Calculations on the (311) α-tin surface (Fd3̄m, No. 227) (7.9 Å film, hydrogen-capped) with DFT (r2SCAN) yield an electron affinity χ of 3.79 eV.
With DFT (LDA), we obtain for a neutral Sb vacancy (site 4 of 4) in InGa6Sb7 (P1) (28-atom cell, from the pure elements) (remark: doubtful: it includes the strain energy of another functional's geometry) an E_form of 2.84 eV.